Calculated properties

Compound & Symmetry & System & Functional & Remark & Result \\
\hline
Sn_Ni in δ-Ni$_{2}$Si(100) (Ni-terminated, 0.7 Å below the surface) & - & lattice parameters b < a < c, Sn moves off the lattice site on relaxation & r²SCAN+rVV10 on rescaled rev-vdW-DF2 geometries & the same calculation in rev-vdW-DF2 missed its lab check on pure metals; the clean slab may be magnetic & substitution energy (Sn taken from solid α-Sn, Ni returned to ferromagnetic solid Ni) -0.06 eV \\
non-crystalline In–Ga–Zn oxide with [In]:[Ga]:[Zn] = 2:1:3 & - & O atom (bonded to 2 In and 1 Ga; 3.10 Å from the defect) at an O vacancy (charge 0; the missing O was bonded to 2 In, 1 Ga and 1 Zn; nearest metals In at 1.9 Å, In at 2.2 Å, Ga at 2.4 Å, Zn at 3.0 Å and Zn at 3.4 Å) & r2SCAN meta-GGA & not checked against measurements; a learned potential made the glass; includes a lasting rearrangement of the glass; with the core hole its sign may differ & initial-state contribution to the O 1s binding energy shift from the average over O atoms in the defect-free film 0.23 eV; initial-state O 1s core-level shift (CLS) from the same atom's binding energy in the pristine structure 0.18 eV \\
a-SiBCN containing 8 at.% H (Si$_{28}$B$_{24}$N$_{54}$C$_{8}$H$_{10}$ cell) & - & reaction B-C + H2 → B-H + H-C of one molecule with one B-C bond, one site chosen for a low TS energy: bond length 1.64 Å, B under attack bound to 1 N and 2 C, departing C bound to 2 B and 2 Si at 91°, 117° and 121° from the bond & transition-state theory on r²SCAN+rVV10 & not checked against measurements; the glass is a bond-switching model; other bonds change too; no tunnelling or back reaction & log10 prefactor (s⁻¹, incl. ZPE term, 25 °C) 8.7; log10 prefactor (s⁻¹, incl. ZPE term, 400 °C) 9.1; log10 prefactor (s⁻¹, incl. ZPE term, 900 °C) 9.1 \\
wurtzite GaN with Mg on 16.7% of the cation sites and Hf on 16.7% of the cation sites & - & (0001) film at -2% biaxial strain, one quasi-random Ga32Mg8Hf8N48 cell & DFT-LDA & not checked against measurements & static dielectric constant in the c-plane, strain-clamped 10.17; low-frequency dielectric constant for E ∥ c, clamped cell 11.80 \\
t-phase HfO$_{2}$ (P42/nmc) with 6.25% Cr (cation-site basis) and 1.56% compensating O vacancies (O-site basis) & - & cell and ions relaxed to zero stress, single Hf$_{30}$Cr$_{2}$O$_{63}$ SQS cell & HSE06 hybrid DFT & not checked against measurements; the tetragonal cell is distorted, and is tetragonal only on average & average high-frequency dielectric constant ε$_{∞}$ 4.38 \\
4H-SiC & - & Ag replacing C, 4H polytype, C(h) site, q = +3, no phonon-carrier scattering, defect concentration 1×10²⁰ cm⁻³, directionally averaged & PBEsol (partly with r²SCAN force constants) + T-matrix and Boltzmann transport & the same calculation in r2SCAN missed its lab check on dopants that give free carriers; the defect's scattering is probably a little low; from a small supercell, whose images affect the defect strongly & relative lowering of the 300 K lattice thermal conductivity 67 %; increase in inverse thermal conductivity at 300 K 4.7 m K/kW \\
I atom loss on electron ionization of gaseous RhI$_{4}$ leaving a rearranged RhI$_{3}$⁺ cation and 2 free electrons & - & - & B2GP-PLYP-D3(BJ)//ωB97X-D3(BJ) & not checked against measurements; a ground state's spin is unsure & thermodynamic energy threshold E$_{thr}$ at 0 K 10.58 eV \\
the gas-phase dissociative ionization e⁻ + CHBrI → CHBr⁺ + I + 2 e⁻ & - & - & r²SCAN-D4//ωB97X-D3(BJ) & not checked against measurements & thermodynamic energy threshold E$_{thr}$ at 0 K 11.46 eV \\
MgO & - & P replacing O, -1 charge state, 1 × 10²⁰ defects per cm³, excluding phonon scattering by free carriers & r²SCAN + T-matrix and Boltzmann transport & this method missed its lab check on dopants that give free carriers; the defect's scattering is probably a little low & relative lowering of the 300 K lattice thermal conductivity 29 %; increase in inverse thermal conductivity at 300 K 7.5 m K/kW \\
amorphous form of InGaZnO$_{4}$ & - & Ga atom (bonded to 5 O at 1.89 to 2.13 Å), defect-free, melt-quenched sample 5 & LAK on r²SCAN geometries & such values missed their lab check; a learned potential made the glass & nuclear quadrupole coupling constant C_Q of ⁷¹Ga -19.9 MHz \\
gas-phase dissociation SiMe2(SH)⁺ → SiMe(SH)⁺ + CH3 & - & - & ωB97M-V//ωB97X-D3(BJ) & not checked against measurements & ΔE of dissociation at 0 K 4.20 eV \\
cubic Rh & Fm$\bar{3}$m, #225 & isolated 0.76 nm thick (100) slab, slab of 4 atomic layers, ordered F adlayer (6.9 atoms/nm²) on the top surface & PBEsol on rescaled r²SCAN geometries & this method missed its lab check on elements' work functions & WF (avg. of top and bottom faces) 5.81 eV \\
[ReO$_{3}$(O$_{2}$)]- (solvent: water) & - & roughly trigonal bipyramidal, singlet, ligand bound by 2 O; ligand, in any protonation state: peroxide & ωB97M-V/SMD//B3LYP-D4 with 12 explicit outer waters & - & net IAO charge on the outer-sphere waters -0.18 e \\
the gas-phase dissociation GaMe(OiPr) → GaMe + OiPr & - & - & CCSD(T)//ωB97X-D3(BJ) & not checked against measurements & bond dissociation energy D_0 2.42 eV \\
non-crystalline In–Ga–Zn oxide with [In]:[Ga]:[Zn] = 4:1:1 & - & O atom (bonded to 2 In and 1 Ga; 3.78 Å from the defect) at interstitial H (charge +1; as a hydroxyl; nearest metals In at 2.7 Å, In at 2.7 Å, In at 2.8 Å, In at 3.0 Å and In at 3.1 Å) & LAK on r²SCAN geometries & such values missed their lab check; a learned potential made the glass; the structure isn't a minimum in HSE06; includes a lasting rearrangement of the glass & ¹⁷O quadrupolar coupling constant C_Q 3.64 MHz \\
HfCp(NMe2)3 adsorbed on fluorinated wurtzite ZnO(10-10), with 11.9 F per nm² & - & 0.50 intact molecules per nm² & r²SCAN+rVV10 & the surface is metastable, as it has a lower form; a bond of the surface opens & slab deformation energy 1.97 eV; adsorbate deformation energy 1.81 eV; E$_{int}$ between the deformed adsorbate and surface -6.40 eV; dispersion component of the adsorption energy from the nonlocal correlation functional -0.84 eV \\
gas-phase dissociative ionization e⁻ + GaMe2Ph → GaMePh + CH3⁺ + 2 e⁻ & - & - & B2GP-PLYP-D3(BJ)//ωB97X-D3(BJ) & not checked against measurements & thermodynamic energy threshold E$_{thr}$ at 0 K 13.00 eV \\
orthorhombic GaNiY & Pnma, #62 & r2SCAN-optimized geometry with lattice parameters b < a < c & r²SCAN + Boltzmann transport with a constant mean free path & this method missed its lab check & apparent Hall density at T = 295 K based on the magnitude of the average R$_{H}$ 2.25 ×10²² cm⁻³; Hall mobility at 295 K divided by the mean free path in nm 1.75 cm²/Vs \\
monoclinic HfO$_{2}$ & - & F replacing O adjacent to a vacant O site, O sites: CN = 4 to Hf, d$_{avg}$ = 2.20 Å, and CN = 3 to Hf, d$_{avg}$ = 2.08 Å, M = 0 μB (q = +1), 1 μB (q = 0) & DD-r²SCAN & - & total mass-weighted distortion ΔQ (+1/0) 2.48 amu^½ Å; largest atomic displacement between the +1 and 0 charge states 0.13 Å \\
Th at the Ir Σ3 (112)[1$\bar{1}$0] symmetric tilt GB (fcc) & - & Ir-site substitution at the loosest site, GB area per solute 0.72 nm² & r2SCAN meta-GGA & this method missed its lab check & energy of the segregated solute minus that of the solute on a substitutional site in bulk Ir -1.89 eV \\
(0001) facet of a graphite crystal & - & one impact of a neutral 30 eV Ar atom, incident along the normal, on a line that passes 0.70 Å from C at the top and 0.72 Å from C at the top, slab at 0 K & r²SCAN molecular dynamics & not checked against measurements; one trajectory, not a mean & final count N$_{broken}$ of broken slab bonds 0.00 \\
V_O filled by two H in amorphous In-Ga-Zn-O, In:Ga:Zn = 2:1:1 & - & averaged over sites & r2SCAN meta-GGA & a learned potential made the glass; not checked against measurements; the RPA puts such levels lower in energy & E$_{c}$ − ε(2+/0) -0.81 eV; trap depth below E$_{C}$ of the (+2/0) level, after any downhill migration hop in each charge state -0.75 eV \\
iodine abstraction from adsorbed Al(Me-amd)I by the aluminum/nickel-terminated (110) face of NiAl to leave Al(Me-amd) and I on the surface & - & Me-amd: N,N'-dimethylacetamidinate & RPBE//rev-vdW-DF2 & the saddle has no imaginary mode on a rigid slab; the top lies below the separated reactants or products & E$_{a}$ from the adsorbed reactant -0.10 eV \\
hexagonal Nb$_{5}$Ge$_{3}$ & P6$_{3}$/mcm, #193 & relaxed using the r2SCAN functional & HSE06 + Boltzmann transport with a constant mean free path & the same calculation in r2SCAN missed its lab check; the mean Hall coefficient's sign depends on the scattering that is assumed & low-field Hall coefficient R$_{0}$ for H ∥ a at T = 295 K 7.41 ×10⁻¹⁰ m³/C; low-field ordinary Hall coeff. (295 K, B ∥ c, n-type negative) -14.6 ×10⁻¹⁰ m³/C; low-field ordinary Hall constant at 295 K, averaged over field directions (positive if hole-like) 0.084 ×10⁻¹⁰ m³/C \\